At the GGA-PBE level, CrN2Ta in P4/mmm (opposite spins on successive (100) layers) shows a theoretical band gap of 0.00 eV.

According to SCAN, In2GaPSb2 in C2/m has a theoretical band gap of 0.00 eV.

According to r2SCAN meta-GGA, ordered InSb0.25P0.75 in P-43m (+4.5% (001) biaxial strain) has a theoretical band gap of 0.00 eV.

Experiment gives unstrained PbS (Fm-3m) a band gap of 0.41 eV (bulk). According to GW (G₀W₀@PBE), galena (PbS) in Fm-3m (+2% uniaxial strain along [110]) has a theoretical band gap of 0.48 eV.